formula & system & functional & remark & result \\
\hline
CS + H⁺ + 2e⁻ channel in the electron ionization of gas-phase HCS & - & ωB97M-V//ωB97X-D3(BJ) & not checked against measurements & thermochemical onset at 0 K 15.60 eV \\
dimerized Si(100)-(2×1) surface saturated with one H atom per dimer atom & reaction Si-H* + SiH3Cl → Si-Cl* + SiH4, 1.18 nm² cell & optB88-vdW//r2SCAN+rVV10 & not checked against measurements & reaction energy from the separated reactants to the adsorbed products -0.32 eV; overall energy change of reaction from isolated reactants to isolated products -0.12 eV; E_des of the gaseous product 0.20 eV \\
the gas-phase dissociation Te(OH)(OEt) → Te(OEt) + OH & - & PBE0-D3(BJ)//ωB97X-D3(BJ) & not checked against measurements & bond dissociation energy D_0 2.77 eV \\
bare C54-TiSi2(001) slab & HfCl4 adsorbed on a full inhibitor layer of butanal (bound by butanal → C4H7O* + H*; 3.8 per nm²), less one molecule per cell,, 1.57 nm² cell & r2SCAN+rVV10 & the inhibitors move aside, over an unknown barrier; the slab has a lower form & nearest-neighbour distance from the molecule's Hf to surface Si 2.82 Å; nearest-neighbour distance from the molecule's Cl to surface Ti 2.40 Å; closest approach of the molecule's Hf to any inhibitor O atom 2.08 Å; elevation of the precursor's Hf above the highest non-hydrogen atom of the undisturbed layer -2.3 Å; Bader charge of the adsorbate -0.35 e \\